Q: What does PET-OMAD-S (machine-learned potential) give for Ti2HfC3 [I4/mmm]?
A: The bulk modulus K is 242 GPa.

Task: estimate the PBEsol result for niccolite (nickel arsenide) (under an applied pressure of 8 GPa).
Answer: bulk modulus K 191 GPa

Task: estimate the PBEsol result for HfSiC2 [P-4m2] (+1% biaxial strain in the (001) plane).
Answer: bulk modulus K 167 GPa

Q: What does PBEsol give for MgZn3S4 [P-43m]?
A: The bulk modulus K is 72 GPa.

Q: What does r2SCAN give for CdIn2 [Fm-3m]?
A: The bulk modulus K is 41 GPa.

Task: estimate the PET-MAD-S 1.6 (machine-learned potential) result for GaBP2 [P3m1].
Answer: bulk modulus K 112 GPa

Q: What does PBEsol give for Na2BrCl [P4/mmm]?
A: The bulk modulus K is 24 GPa.

Q: What does PET-OMAD-S (machine-learned potential) give for Y2ScInN4 [R-3m]?
A: The bulk modulus K is 168 GPa.

Q: What does PBEsol give for Ca3Ga3SnGe2H3 [R3]?
A: The bulk modulus K is 53 GPa.

Q: What does PBEsol give for Zr2NbCN2 [I4mm]?
A: The bulk modulus K is 274 GPa.

Task: estimate the PBEsol result for D022 niobium trialuminide.
Answer: bulk modulus K 134 GPa

Task: estimate the PBEsol result for NiWMoAl [F-43m].
Answer: bulk modulus K 223 GPa

Task: estimate the PBEsol result for Li4Zn4AsP3 [P-43m].
Answer: bulk modulus K 68 GPa

Q: What does PBEsol give for BaSrF4 [P4/mmm]?
A: The bulk modulus K is 67 GPa.

Q: What does PBEsol give for AlBNP [P3m1] (+0.5% uniaxial strain parallel to [11-20])?
A: The bulk modulus K is 169 GPa.

Task: estimate the PET-OMAD-S (machine-learned potential) result for Al3InP4 [P-43m].
Answer: bulk modulus K 78 GPa

Q: What does PBEsol give for B1 potassium bromide?
A: The bulk modulus K is 16 GPa.
In experiments on it, the bulk modulus is 14.8 GPa (rocksalt, 293 K).

Q: What does PET-OMAD-S (machine-learned potential) give for Li2AuSn [F-43m]?
A: The bulk modulus K is 63 GPa.

Task: estimate the PBEsol result for Na2HCl [P4/mmm].
Answer: bulk modulus K 25 GPa

Q: What does PBEsol give for zinc-blende ZnS [F-43m] (under an applied pressure of 10 GPa)?
A: The bulk modulus K is 122 GPa.
As measured, ZnS (sphalerite, F-43m) at ambient pressure has a bulk modulus of 75.2 GPa (isotropic polycrystal average).

Q: What does PET-OMAD-S (machine-learned potential) give for VRuSi [F-43m]?
A: The bulk modulus K is 202 GPa.

Q: What does PBEsol give for GaAlSb2 [P-4m2]?
A: The bulk modulus K is 53 GPa.

Q: What does PBEsol give for LaRu2Si2 [I4/mmm]?
A: The bulk modulus K is 137 GPa.

Task: estimate the PBEsol result for Zr3TiC4 [Pm-3m].
Answer: bulk modulus K 238 GPa